First-principles data

* amorphous In-Ga oxide (In:Ga = 3:1), O atom (bonded to 3 In at 2.02 to 2.21 Å), defect-free, quenched sample 1: r2SCAN (remark: such values missed their lab check; a learned potential made the glass) electric quadrupole coupling constant C_Q of the O-17 nucleus 5.10 MHz, electric-field-gradient (EFG) asymmetry η 0.39
* amorphous In-Ga oxide (In:Ga = 1:1), In atom (bonded to 7 O; to 6 O without the defect; 2.42 Å from the defect) at interstitial H (charge -1; as a hydroxyl; nearest metals In at 2.4 Å, Ga at 2.5 Å, In at 2.5 Å, In at 2.7 Å and Ga at 3.0 Å): r2SCAN (remark: such values missed their lab check, which had only other elements; a learned potential made the glass; metals trap two of the electrons, and in HSE06 such forms are almost never as stable as charge +1; includes a lasting rearrangement of the glass) ¹¹⁵In NQCC (C_Q) 197 MHz, electric-field-gradient (EFG) asymmetry η 0.67
* alpha-Ta, tantalum-vacancy-assisted migration of tantalum-site ruthenium, path: the lowest for long-range travel: r2SCAN (remark: the same calculation in PBEsol missed its lab check) lowest eigenvalue of the saddle-point elastic dipole tensor relative to the orientation-averaged ground state (positive for lattice expansion) 0.7 eV, intermediate principal value of the saddle-point elastic dipole tensor relative to the orientation-averaged ground state (positive = expansive) 2.8 eV, largest eigenvalue of ΔP$_{ij}$ = P$_{ij}$(saddle) − ⟨P$_{ij}$(ground state)⟩ averaged over orientations (positive for lattice expansion) 2.8 eV
* (001) SrTiO$_3$/BaTiO$_3$ perovskite SL, 1 and 1 cation planes in turn, stress-free, space group Cm: r2SCAN+rVV10 (remark: not checked against measurements) average Sr–ligand bond length 2.755 Å, shortest Sr–ligand distance 2.679 Å, effective number of nearest neighbors around Sr 11.8, maximum atomic displacement of Sr relative to its ideal position 0.10 Å, average Ba–ligand bond length 2.822 Å, shortest Ba–ligand distance 2.755 Å
* amorphous In-Ga-Zn oxide (In:Ga:Zn = 3:1:1), H atom (neighbours Zn at 1.67 Å (which has 4 O), In at 1.94 Å (5 O); nearest O at 2.76 and 2.77 Å) at interstitial H (charge -1; as H on metal; nearest metals Zn at 1.7 Å, In at 1.9 Å, In at 3.0 Å, In at 3.3 Å and Ga at 3.4 Å): HSE06 on r2SCAN geometries (remark: such values missed their lab check, which had only other elements; a learned potential made the glass; usually not the lowest form at this charge) ²H quadrupole coupling constant C_Q 0.065 MHz, electric-field-gradient (EFG) asymmetry η 0.27
* (01$\bar{1}$2) face of α-AlF$_3$ after addition of one AlF$_3$ formula unit, ligand transfer F* + AlCl2(CH3) → Cl* + AlFCl(CH3), which hands Cl to the added Al atom (originally bonded to 5 F), in-plane supercell area: 1.92 nm2: RPBE//r2SCAN+rVV10 (remark: not checked against measurements) E$_{ads}$ of the reactant prior to reaction (more negative = stronger binding) -1.02 eV, energy of reaction between the separated reactants and the separated products 0.34 eV, energy change from the separated reactants to the products as adsorbed, desorption not included -0.14 eV, energy to desorb the gaseous product 0.48 eV, reaction energy from the separated reactants to the separated products, in the surface's lowest form found 0.08 eV
* bixbyite In$_2$O$_3$ (Ia$\bar{3}$), gallium dopant on an indium site (GaIn), In site type: 6 × O at mean 2.18 Å, spin polarization 1 μB at q = +1 and 0 μB at q = 0: HSE06 (remark: such values missed their lab check) accepting-mode phonon energy ħΩ for charge state +1, along the +1/0 configuration coordinate 25 meV, relaxation energy in charge state 0, from the equilibrium geometry of charge state +1 1.19 eV, Huang–Rhys factor in charge state 0, starting from the geometry of charge state +1 33, accepting-mode phonon energy ħΩ for charge state 0, along the +1/0 configuration coordinate 33 meV, full width at half maximum of the emission band at 0 K for electron capture at charge +1 0.52 eV
* cubic SiC (3C, F-43m) with 6.25% of the silicon atoms replaced by aluminum (3.0×10²¹ cm⁻³), non-SOC calculation, ordered array of neutral impurities, host at its undoped r2SCAN lattice constants: HSE06 on r2SCAN geometries (remark: not checked against measurements) Fermi level position below the VBM in a rigid-band model of the undoped host with the same number of holes 0.271 eV, N(E$_F$) of the undoped host with rigid bands at the same hole concentration 1.5e+22 per eV per cm³
* OH⁻-induced Si–N bond breaking in water at the Si(NH$_2$)-NH vertex of a Si$_4$(NH)$_6$ cage that represents silicon nitride and carries H at its remaining vertices, 3 extra explicit H2O, [etchant] = 1 M, associative pathway: ωB97M-V/SMD//B3LYP-D4 (remark: this method missed its lab check; ωB97M-V's Si-N barriers are far below those from measured etch rates) electronic part (gas phase) of the Gibbs activation barrier at 25 °C -74.0 kJ mol⁻¹, solvation contribution to the Gibbs free energy of activation (implicit solvent, 25 °C) 48.1 kJ mol⁻¹, ΔZPE term of the free-energy barrier ΔG‡ at 25 °C 17.1 kJ mol⁻¹, thermal enthalpy term ΔH‡_therm of the Gibbs energy of activation at 25 °C -3.9 kJ mol⁻¹, entropy correction (-TΔS) to the Gibbs activation energy at 25 °C 63.8 kJ mol⁻¹
* rhombohedral CaMo$_6$S$_8$ (R$\bar{3}$), relaxed using the r2SCAN functional: LAK + Boltzmann transport with a constant mean free path (remark: the same calculation in r2SCAN missed its lab check) Hall carrier density at 295 K from the absolute value of the average Hall coefficient 0.874 ×10²² cm⁻³, μ$_{Hall}$/ℓ (T = 295 K, MFP ℓ in nm) 1.97 cm² V⁻¹ s⁻¹
* H-elimination step cyclo[CCHCHCHCH]* → cyclo[CCCHCHCH]* + H* on an Mo(111) slab: optB88-vdW//rev-vdW-DF2 (remark: the same calculation in rev-vdW-DF2 missed its lab check) activation energy from the adsorbed reactant 0.53 eV
* cubic ZnSe (F$\bar{4}$3m), coherent twin boundary on (111), rotation twin, n = 2×10²⁰ cm⁻³: LDA on r2SCAN geometries (remark: not checked against measurements) fault energy per unit area 11.8 mJ/m²